Computed values

ωB97M-V without VV10//ωB97X-D3(BJ) predicts that gaseous GaF(NH2) (name: amidofluorogallium) has a dipole moment of 2.83 D.

r2SCAN + SOC + a Boltzmann size-effect model predicts that Mo3B2 (P4/mbm) (Fuchs–Sondheimer p = 0, no grain-boundary scattering, averaged over orientations) (remark: not checked against measurements; its bulk resistivity comes from a calculation that missed its lab check) has a resistivity at 295 K for a film thickness of 5 nm of 31.3 μΩ cm, a resistivity at 295 K for a film thickness of 10 nm of 26.5 μΩ cm, a resistivity at 295 K for a film thickness of 20 nm of 24.2 μΩ cm and a resistivity at 295 K for a film thickness of 50 nm of 22.9 μΩ cm.

PBE0-D3(BJ)/SMD//B3LYP-D4 with no outer waters gives the aqueous-phase displacement of H2O from the [Fe(H2O)6]²⁺ ion by F⁻ to form [FeF(H2O)5]⁺ (remark: the same calculation in ωB97M-V/SMD missed its lab check; the method's mean absolute error on like measurements is 8.8 log units) a log₁₀ K_bind (25 °C) of 15.5.

PBE0-D3(BJ)//ωB97X-D3(BJ) predicts that the product complex of the gas-phase reaction Si(OCH3)3(CH2CH2CH3) + Si(OH)(NH2)3 → Si(NH2)3(OSi(OCH3)2(CH2CH2CH3)) + CH3OH (singlet; second reactant: a molecular model of a silanol on nitride; surface modeled: silicon nitride) (remark: not checked against measurements) has a H − H(separated reactants) at 298 K of -64.5 kJ/mol.

r2SCAN+rVV10 gives WOF4 adsorbed on the bare (111) facet of Cu (molecular adsorbate, areal density 1.14 nm⁻²) a surface distortion energy of 0.01 eV, an adsorbate distortion energy of 0.06 eV, an adsorbate-slab interaction energy, excluding deformation energies of -0.64 eV, a ΔEc,nl on adsorption (nonlocal dispersion term) of -0.35 eV, a zero-point energy change upon adsorption (ΔZPE) of -0.01 eV and a highest harmonic wavenumber of the adsorbate of 1066 1/cm.

TASK on r2SCAN geometries gives Ge-doped ZnO (P63mc, 6.25% of Zn sites substituted, 2.6×10²¹ cm⁻³) (periodic dopants in charge state q = 0, undoped lattice parameters from r2SCAN, w/o SOC) (remark: not checked against measurements; one dopant per cell can't show mixed charge states) a free carriers per dopant in the host bands of 0.00.

r2SCAN + one-dimensional multiphonon theory with HSE06 coupling predicts that the F interstitial (F(i)) in monoclinic zirconia (P21/c) (M_tot = 1 μ_B at q = 0, M_tot = 0 μ_B at q = -1, metastable state at q = 0) (remark: such values missed their lab check badly, and real capture can be far faster) has an electron capture cross-section σn at 300 K via direct multiphonon emission, defect charge q = 0 before capture of 6.4e-23 cm².

transition-state theory on r2SCAN+rVV10 gives the reaction RuO4 → RuO3* + O* at a full inhibitor layer of N,N-dimethylaniline (bound by PhNMe2 → C8H10N* + ½ H2; 1.9 per nm²) on clean ruthenium (0001) surface (1.57 nm² supercell, gas pressure 10 Pa) (remark: not checked against measurements; from a constrained structure, not a true saddle; other bonds change too; the inhibitors move aside, over an unknown barrier; with estimated vibrations) a log10 of the net turnover frequency in s⁻¹ at 150 °C, neglecting competing reactions of 4.3, a log10 of the net turnover frequency in s⁻¹ at 250 °C, neglecting competing reactions of 4.3 and a log10 of the net turnover frequency in s⁻¹ at 350 °C, neglecting competing reactions of 4.2.